formula & space group & system & functional & result & measured \\
\hline
2H-TaS$_{2}$ & P6$_{3}$/mmc & - & rVV10 & a 3.361 Å; c-axis lattice parameter 12.15 Å & a = 3.34 Å (2H) \\
D88 V$_{5}$Si$_{3}$ & - & - & r2SCAN & a 7.105 Å; c-axis lattice parameter 4.801 Å & a = 7.141 Å (Mn5Si3 type, carbon-stabilised) \\
Sc4Zn3Al & R-3m & - & r2SCAN & a 4.728 Å; c-axis lattice parameter 23.18 Å & - \\
PtIrBa$_{2}$Ge & P4/nmm & point defect $\mathrm{Ga_{Ge}}$, x_Ga = 12.5% & r2SCAN & a 4.350 Å; c-axis lattice parameter 15.22 Å; average of the 4 shortest interatomic distances from the doping site 2.536 Å; relative change in mean atomic volume 0.173 % & - \\
B2 AlIr & - & point defect $\mathrm{Cr_{Al}}$, on 1 of 16 sublattice sites & r2SCAN & a 2.996 Å; average of the 8 shortest interatomic distances from the doping site 2.622 Å; relative change in mean atomic volume 0.290 % & - \\
orthorhombic BeSiN2 & Pna21 & Se substituting for Be, 1 in 8 & HSE06 & a 5.053 Å; unit cell dimension b 5.863 Å; c-axis lattice parameter 4.744 Å; average of the 4 shortest interatomic distances from the doping site 2.161 Å; relative change in mean atomic volume 6.088 % & - \\
GaLa$_{3}$Si & P2$_{1}$/m & - & PBEsol & a 6.864 Å; unit cell dimension b 4.869 Å; c-axis lattice parameter 7.801 Å; calculated density 6.555 g/cm³; mean nearest-neighbour (NN) spacing 2.895 Å; lattice parameter β (conventional cell) 90.36 degrees & - \\
TaBaSe$_{3}$ & P6$_{3}$/mmc & - & r2SCAN & a 7.239 Å; c-axis lattice parameter 5.881 Å & - \\